Calculated properties

With r2SCAN, we obtain for Al6C3N2 (#166) a root-mean-square displacement of Al along one axis at 298 K of 0.061 Å, a root-mean-square displacement of C along one axis at 298 K of 0.061 Å and a root-mean-square displacement of N along one axis at 298 K of 0.063 Å.
With r2SCAN+U, we obtain for CaCoP4O12 (#15) a root-mean-square displacement of Ca along one axis at 298 K of 0.096 Å, a root-mean-square displacement of Co along one axis at 298 K of 0.088 Å, a root-mean-square displacement of P along one axis at 298 K of 0.089 Å and a root-mean-square displacement of O along one axis at 298 K of 0.119 Å.